amorphous SiO2 with 4.1×10¹⁴ OH/cm², reaction [C2H3O2]* + Ta(NMe2)5 → NMe2* + [C2H3O2]Ta(NMe2)4 (Ta(NMe2)5 = pentakis(dimethylamido)tantalum) at a full inhibitor layer of acetic acid (bound by AcOH + OH* → C2H3O2* + H2O; 3.4 per nm²), less one molecule per cell,, 1.45 nm² periodic slab model by r2SCAN+rVV10 (remark: not checked against measurements; one patch of a glass that a learned potential made; the separated products may be too high; the slab has a lower form) => reaction energy to the fully separated products, referenced to the separated reactants -0.36 eV